Computed values

[PBEsol on HSE06 geometries] 3C-SiC (space group F-43m), Mg on Si's site, 3C polytype, charge +1, spin 3/2, about Td symmetry, nucleus: Si with 4 C at 1.88 to 1.89 Å, 3.58 Å from the atom with the most spin, mean of 6 alike (remark: the isotropic part lacks core polarization): isotropic part of the ²⁹Si hyperfine tensor = 0.58 MHz, ²⁹Si dipolar hyperfine coupling T (A∥ = a_iso + 2T) = -0.09 MHz
[DD-PBE0 on HSE06 geometries] Si (elemental silicon), gold-bismuth pair (Au(Si)–Bi(Si)), charge -1, spin 1/2, about C1 symmetry, nucleus: Si with 4 Si at 2.36 to 2.37 Å, 3.81 Å from the atom with the most spin, mean of 2 alike (remark: the isotropic part lacks core polarization): isotropic part of the ²⁹Si hyperfine tensor = -24.9 MHz, ²⁹Si dipolar hyperfine coupling T (A∥ = a_iso + 2T) = -3.79 MHz